GaAlAsSb (Cm)
functional: r²SCAN+D3(BJ)
volume: 20.5 Å³/atom

Ni3Sn7 (Im-3m), Vac_Sn (q = 0) center (7-fold site), 40-atom cell, Sn-rich
functional: rev-vdW-DF2
remark: doubtful: it includes the strain energy of another functional's geometry
formation energy: -0.79 eV

V6AlN (R-3)
functional: EV93
density of states within about 0.4 eV of the Fermi level: 0.971 states/eV per atom

Pd7CuAs2 (I4/mmm)
functional: DFT (PBEsol)
remark: without LO-TO splitting
highest zone-center phonon frequency: 243 cm-1